Simulation summary

- Ni-In-Sn compound Ni2InSn (space group P63/mmc, hexagonal): HSEsol average DOS within approximately ±0.2 eV of the Fermi level 0.243 states/eV per atom
- Mg-Hf-Pd compound MgHfPd2 (space group Fm-3m, cubic), +1% (111) biaxial strain: LAK average DOS within approximately ±0.2 eV of the Fermi level 0.544 states/eV per atom, mean magnitude of the group velocity on the Fermi surface 6.406 10⁵ m/s, E_strained − E_unstrained 2.241 meV per atom, average in-plane normal stress (+ tensile, − compressive) 1.938 GPa
- L12 ScRh3: sX-LDA average DOS within approximately ±0.2 eV of the Fermi level 0.543 states/eV per atom, mean magnitude of the group velocity on the Fermi surface 6.654 10⁵ m/s
- Ta-V compound Ta5V2 (space group R-3m, rhombohedral): r2SCAN+D3(BJ)-ATM average DOS within approximately ±0.2 eV of the Fermi level 1.414 states/eV per atom
- Ta2WNi (space group P4/mmm): DFT-LDA average DOS within approximately ±0.2 eV of the Fermi level 0.918 states/eV per atom, mean magnitude of the group velocity on the Fermi surface 3.334 10⁵ m/s
- SrAgSi (space group P63/mmc): HISS average DOS within approximately ±0.2 eV of the Fermi level 0.579 states/eV per atom
- Fe-Mg-Sn compound Fe3MgSn2 (space group P6/mmm, hexagonal): HSE06 hybrid DFT average DOS within approximately ±0.2 eV of the Fermi level 0.438 states/eV per atom, near-EF spin polarization -41.28 %, highest spin moment of any atom 2.915 μ_B
- TaNiGa (space group P-6m2): OFR2 average DOS within approximately ±0.2 eV of the Fermi level 0.748 states/eV per atom, mean magnitude of the group velocity on the Fermi surface 2.862 10⁵ m/s
- La-Zn-Al compound La2Zn3Al (space group Cm, monoclinic): r2SCAN meta-GGA average DOS within approximately ±0.2 eV of the Fermi level 0.629 states/eV per atom, ħω_p (directional average) 3.228 eV, (ρλ)_avg over directions 18.92 10⁻¹⁶ Ω m²
- Zr2N (zirconium nitride) (space group P42/mnm, tetragonal), constrained to the Ti2N lattice: SCAN average DOS within approximately ±0.2 eV of the Fermi level 0.491 states/eV per atom
- ordered In0.75Ga0.25 (space group Pm-3m, cubic), constrained to the Mg3Ga lattice: r2SCAN meta-GGA average DOS within approximately ±0.2 eV of the Fermi level 0.430 states/eV per atom, mean magnitude of the group velocity on the Fermi surface 12.02 10⁵ m/s
- VAlB (vanadium aluminum boride) (space group Cmcm, orthorhombic): HSE06 hybrid DFT average DOS within approximately ±0.2 eV of the Fermi level 0.392 states/eV per atom